Relaxed structures from a DFT study of the gas-phase protolysis Nb(NH2)3F2 + NH3 → Nb(NH2)4F + HF

They can include metastable forms and fragments. Learned potentials proposed many of the starting structures.

A free molecule (1 F, 8 H, 4 N and 1 Nb atoms, singlet), relaxed in ωB97X-D3(BJ):
14
pbc="F F F"
Nb -0.051 -0.065 -0.315
F -0.129 0.21 -2.224
N -1.466 1.327 -0.323
H -1.73 1.79 -1.182
H -1.816 1.806 0.493
N -0.675 -1.914 -0.126
H -0.083 -2.729 -0.217
H -1.647 -2.186 -0.059
N 0.236 0.267 1.63
H 0.062 -0.443 2.328
H 0.561 1.115 2.076
N 1.898 0.152 -0.628
H 2.592 0.273 0.093
H 2.25 0.397 -1.544

The reactants' complex (2 F, 9 H, 4 N and 1 Nb atoms, singlet), relaxed in ωB97X-D3(BJ):
16
pbc="F F F"
Nb 0.366 -0.046 -0.326
F 2.167 -0.027 0.408
F 0.672 -1.912 -0.747
N -1.415 -0.478 -1.105
H -1.596 -1.335 -1.612
H -2.245 0.096 -1.055
N 1.052 1.058 -1.794
H 0.555 1.31 -2.636
H 2.012 1.375 -1.813
N -0.449 1.42 0.752
H -1.027 1.368 1.577
H -0.349 2.382 0.459
N 0.06 -1.159 1.755
H 0.414 -2.092 1.565
H 0.661 -0.721 2.446
H -0.88 -1.239 2.126
